Simulation summary

1. TaNbMo2 [Cmm2], (010) surface, 4.6 Å film: HSE12 workfunction 4.61 eV
2. monoclinic TaSnS4 [C2/m, #12], nanosheet, 2 layers thick: LDA (remark: doubtful) workfunction 5.95 eV
3. tetragonal Pt5PdZn4(110) slab [P4/mmm, #123], 7.9 Å thick film: HSE06 workfunction 4.91 eV
4. Mg5HfAu6 [C2/m], (100) surface, 20.9 Å film: HSE06 workfunction 4.11 eV
5. Ca3Pd [Pnma], (100) surface, 7.7 Å film: HSE06 workfunction 2.62 eV
6. Mg8La [I4/mmm], (110) surface, 20.3 Å film: LDA workfunction 3.51 eV
7. triclinic Cu7GaAl4(001) slab [P-1, #2], 19.0 Å thick film: PBEsol workfunction 4.64 eV
8. monoclinic Zr3Ti2TaN6(010) slab [C2/m, #12], 4.7 Å thick film: r²SCAN workfunction 2.96 eV